Computed values

1. In3Ga4P4As3 (R3m, no. 160): HISS calculated largest energy gap near the Fermi level 1.228 eV, calculated energy separation between the highest filled and lowest empty states 1.228 eV
2. Y5Co2Si (Fmmm, no. 69): r2SCAN-L DOS near EF (about ±0.4 eV) 0.982 states/eV per atom
3. Pd5In (R32, no. 155), substitutional gold impurity at the palladium site (AuPd) (next to 2 In and 10 Pd), 1 in every 20 substituted: HSE12 (remark: doubtful) DOS near EF (about ±0.4 eV) 0.322 states/eV per atom
4. CuSbSe (Pmn21), (100) surface, 7.7 Å film: DFT-r2SCAN work function Φ 4.71 eV
5. ordered In0.5Ga0.5P0.5Sb0.5 (P3m1, no. 156), (11-20) face, film thickness 8.4 Å: DFT-PBEsol surface formation energy 0.25 J/m2
6. Cs2KI3 (P-3m1, no. 164), (11-20) face, film thickness 5.2 Å: DFT-HSE06 mean nearest-neighbor separation 3.550 angstrom, extent of the slab's atomic coordinates along the surface normal 2.626 angstrom, shortest interatomic contact 3.396 angstrom
7. Mn3Co5Ni2 (P4/mmm, no. 123): BEEF-vdW (remark: not the ground state; doubtful: it includes the strain energy of another functional's geometry) formation energy from the elements 0.09 eV/atom
8. cobaltic chloride (CoCl3) (C2/m, no. 12), atomically thin sheet, 2-layer slab: DFT-HSE06 (remark: doubtful) hole effective mass (harmonic mean over directions) 1.681 m_0
9. ordered Cd0.625Zn0.375S0.875Se0.125 (P3m1, no. 156), neutral sulfur monovacancy (VS) (site 6 of 7), supercell size: 48 atoms: DFT-r2SCAN average nearest-neighbor outward relaxation at the defect site -0.476 angstrom, largest displacement of a host atom 0.650 angstrom
10. ordered MoS0.25Se1.5Te0.25 (P3m1, no. 156), substitutional arsenic impurity at the selenium site (AsSe) (site 2 of 6), 1 in every 24 substituted: r2SCAN+D3(BJ) calculated energy separation between the highest filled and lowest empty states 0.000 eV
11. ordered MoS0.5Te1.25Se0.25 (Pm, no. 6): DFT (LDA) (remark: doubtful: it includes the strain energy of another functional's geometry) energy relative to the composition-weighted average of Mo2STe3 and Mo2SSe3 in their Pmn21 forms -0.848 meV per atom
12. Cu3Ta2O8 (P-1): DFT-r2SCAN (remark: not the ground state) B0 126 GPa
13. BaAgGaGe2 (I-4m2, no. 119), (100) face, film thickness 6.9 Å: optB86b-vdW work function Φ 3.81 eV
14. tetragonal zircon bismuth vanadium tetraoxide, substitutional bromine impurity at the oxygen site (Br_O), 1 in every 24 substituted: r2SCAN+rVV10 total magnetization of the cell 1 μ_B, maximum atom-resolved spin moment 0.702 μ_B
15. MnFeGe (Pmmn, no. 59), (010) face, film thickness 5.7 Å: PBEsol+DMFT largest lasting magnetic moment of any d shell in the paramagnetic regime 3.807 μ_B, maximum instantaneous local moment of a d shell 3.906 μ_B
16. CaZn3Ge2 (C2/m, no. 12): HSE12s DOS near EF (about ±0.4 eV) 0.177 states/eV per atom